Crystal	Symmetry	Method	D(E) averaged from about 0.4 eV below to about 0.4 eV above EF [states/eV per atom]	Voigt–Reuss–Hill shear modulus [GPa]	Young's modulus (Voigt–Reuss–Hill average) [GPa]	Highest zone-center phonon frequency of the computed cell [cm-1]	Excess enthalpy over a mechanical mixture of Cmcm Ag2In and Cmcm Ag2Sn [meV per atom]	Poisson's ratio νH in the Hill approximation
Ag8In3Sn	Imm2	PBEsol	0.277	29.13	79.10	159.9	-3.003	0.358